{"compound": "thermal ALD of RuAl on Al-terminated RuAl(100) from Ru(Me-amd)2(CO)2, then Al(C2H5)3", "system": "doses: 10 Pa for 2 s then 100 Pa for 10 s, with 5 s purges, Me-amd: N,N'-dimethylacetamidinate", "method": "a mean-field microkinetic model on rev-vdW-DF2 (worse than guessing on published processes)", "remark": "this model missed its lab check; depends on steps whose barriers are unknown; growth from the precursor alone may be false; the precursor already loosens a ligand as it lands; the model has no sink for the precursor's carbon, so any that stays limits growth; unlimited, CVD-like growth from an endless supply of gas, off the film's composition, with solid C favoured; the co-reactant alone keeps depositing its own metal", "net Al growth per cycle at 400 °C [atoms/nm²]": 80000, "net Ru growth per cycle at 400 °C [atoms/nm²]": 0.58}
{"compound": "thermal ALD of RhAl on Al/Rh-terminated RhAl(110) from Rh(CH2CHCH2)3, then Al(CH3)3, then H2", "system": "doses: 10 Pa for 2 s then 100 Pa for 10 s then 100 Pa for 10 s, with 5 s purges", "method": "a mean-field microkinetic model on optB88-vdW//rev-vdW-DF2 (worse than guessing on published processes)", "remark": "this model missed its lab check; the model has no sink for the precursor's carbon, so any that stays limits growth; no growth of RhAl, with solid C favoured; that may be false, as this functional puts deposition too far uphill; not yet steady", "net Al growth per cycle at 100 °C [atoms/nm²]": 0.016, "net Rh growth per cycle at 100 °C [atoms/nm²]": 0.046}